DFT results

Compound; System; Functional; Remark; Reduction in lattice thermal conductivity at room temperature [%]; Increase in thermal resistivity at room temperature [m K/kW]
zinc-blende SiC; La on the Si site (La_Si), neutral charge state, 1 unpaired electron, defect concentration 1 × 10²⁰ cm⁻³; PBEsol (partly with r2SCAN force constants) + T-matrix and Boltzmann transport; "the same calculation in r2SCAN missed its lab check; leaves out scattering by the defect's spin or reorientation; may not be converged in the phonon mesh; from a small supercell, whose images affect the defect strongly; sensitive to a small gap between the defect's levels"; 75; 6.3